Calculated properties

r2SCAN meta-GGA run on RhRu₂ (No. 164), (101̄0) slab, film 9.3 angstroms in thickness finished: density of states within about 0.2 eV of the Fermi level = 1.349 states/eV per atom
r2SCAN meta-GGA run on Co₃Ti (No. 166), (0001) slab, film 12.3 angstroms in thickness (remark: doubtful) finished: density of states within about 0.2 eV of the Fermi level = 0.795 states/eV per atom, spin polarisation near the Fermi level = -73.24 %, largest spin moment on one atom = 1.589 μB